Si–Ge bond cleavage in SiH(GeH₃)₂-GeH₃ (a cluster model of SiGe) by HF₂⁻ in aqueous solution, 3 extra explicit H2O, [etchant] = 1 M, associative pathway | ωB97M-V/C-PCM//B3LYP-D4 (remark: this method missed its lab check; the change with temperature is unreliable; rough, as its top isn't a saddle; ωB97M-V's barriers for Ge and SiGe are far above those from measured etch rates) | log10 of the Eyring rate constant per bond (s⁻¹) at 80 °C and 1 M etchant -3.1
the aqueous cleavage of the Si-N bond of Si(NHSiH3)2(NH2)-NHSiH3 (a cluster model of silicon nitride) by HF with H3O⁺, 3 further explicit waters, etchant at 1 mol/L, its parts already together, associative path | r2SCAN-D4/SMD//B3LYP-D4 (remark: this method missed its lab check; the change with temperature is unreliable; probably overstates the barrier, as another protonated group would leave first; ωB97M-V's Si-N barriers are far below those from measured etch rates) | log10 of the Eyring rate constant per bond (s⁻¹) at 80 °C and 1 M preassociated etchant 8.0